First-principles data

Compound, Symmetry, System, Theory, Remark, Apparent Hall density at T = 295 K based on the magnitude of the average R_H [×10²² cm⁻³], Hall mobility per nm of mean free path at 295 K [cm²/(V s)]
YCu₄Al₈, I4/mmm, structure optimized with r2SCAN, r2SCAN+SOC + Boltzmann transport with a constant mean free path, the same calculation in r2SCAN missed its lab check, 25.4, 0.141